Q: What does HISS give for oxygen interstitial near the heterointerface of an amorphous Hf$_{0.5}$Zr$_{0.5}$O$_2$ film on amorphous SiO$_2$ (5.8 Å into the amorphous Hf0.5Zr0.5O2 from interface 2, bonded to 2 O at charge +2, bonded to 1 Hf + 2 Zr at charge -2) (remark: one site in one model; a metastable level in HSE06; its depth differs with its charge; the same calculation in HSE06 missed its lab check)?
A: The +2/+1 CTL referenced to the VBM of amorphous Hf$_{0.5}$Zr$_{0.5}$O$_2$ is 1.95 eV, the +1/0 CTL referenced to the VBM of amorphous Hf$_{0.5}$Zr$_{0.5}$O$_2$ is 1.35 eV and the 0/-1 CTL referenced to the VBM of amorphous Hf$_{0.5}$Zr$_{0.5}$O$_2$ is 3.11 eV.